anosovite-type tritantalum pentanitride, substitutional Er on the Ta site, on the 4c site with 6 N neighbours at a mean 2.08 Å; r²SCAN with HSE06 band edges (remark: a further charge may be stable); highest thermodynamically stable charge state 3 e
InAlP2 in P-4m2, Zr on Al's site; HSE06 (remark: this method missed its lab check); highest thermodynamically stable charge state 1 e; q_min (lowest stable charge state) -1 e
MgZnO2 in Pmc21, interstitial Co, an ordered alloy; DD-RSH-CAM (remark: a lower state may be missing; a further charge may be stable; this method missed its lab check); highest thermodynamically stable charge state 3 e; q_min (lowest stable charge state) 0.00 e
ordered Mg0.25Zn0.75Se in P-43m, substitutional P on the Zn site, an ordered alloy; HSE06; highest thermodynamically stable charge state 3 e; q_min (lowest stable charge state) -1 e
NH2-for-Te substitution in a suspended 2H-MoTe2 monolayer; dielectric-dependent range-separated hybrid r²SCAN; q_max (stable charge states) 1 e; q_min (stable charge states) -1 e
rock salt lead monoselenide, Ti interstitial; r²SCAN+rVV10 with HSE06 band edges (remark: a lower state may be missing; a further charge may be stable; this method missed its lab check); highest thermodynamically stable charge state 4 e; q_min (lowest stable charge state) 1 e
HfZrO4 in Cmmm, Ag on Zr's site; DD-RSH-CAM; highest thermodynamically stable charge state 1 e; q_min (lowest stable charge state) -3 e
Al8SbAs7 in F-43m, Br on Sb's site, an ordered alloy; r²SCAN with HSE06 band edges (remark: a further charge may be stable); highest thermodynamically stable charge state 2 e; q_min (lowest stable charge state) 0.00 e